DFT results

Crystal	Case	Method	Remark	Result
the gas-phase reaction HfCp2Me2 + HF → HfCp2MeF + CH4	-	transition-state theory on r2SCAN-D4//PBE0-D3(BJ)	not checked against measurements; the reactants first form a complex; the barrier from the reactants' complex may be much higher	log10 k_eff (s⁻¹) per molecule at 100 Pa co-reactant pressure and 200 °C 3.2; log10 k_eff (s⁻¹) per molecule at 100 Pa co-reactant pressure and 300 °C 3.0; log10 k_eff (s⁻¹) per molecule at 100 Pa co-reactant pressure and 400 °C 2.9
gas-phase reaction SiHMe(OEt)2 + NH3 → SiHMe(NH2)(OEt) + EtOH	-	transition-state theory on r2SCAN-D4//PBE0-D3(BJ)	not checked against measurements; the barrier from the reactants' complex may be much higher	log10 k_eff (s⁻¹) per molecule at 100 Pa co-reactant pressure and 200 °C -9.9; log10 k_eff (s⁻¹) per molecule at 100 Pa co-reactant pressure and 300 °C -7.9; log10 k_eff (s⁻¹) per molecule at 100 Pa co-reactant pressure and 400 °C -6.4
gas-phase reaction Ru(Me-amd)3 + H2O → Ru(OH)(Me-amd)2 + HMe-amd	Me-amd: N,N'-dimethylacetamidinato	transition-state theory on ωB97M-V//PBE0-D3(BJ)	not checked against measurements; the saddle lies below the separated products; the barrier from the reactants' complex may be much higher	log10 k_eff (s⁻¹) per molecule at 100 Pa co-reactant pressure and 200 °C -1.3; log10 k_eff (s⁻¹) per molecule at 100 Pa co-reactant pressure and 300 °C 0.0; log10 k_eff (s⁻¹) per molecule at 100 Pa co-reactant pressure and 400 °C 0.4
the gas-phase reaction ScMe3 + NH3 → ScMe2(NH2) + CH4	-	transition-state theory on r2SCAN-D4//PBE0-D3(BJ)	not checked against measurements; the reactants first form a complex; the barrier from the reactants' complex may be much higher; at the collision or kT/h limit	log10 k_eff (s⁻¹) per molecule at 100 Pa co-reactant pressure and 400 °C 6.9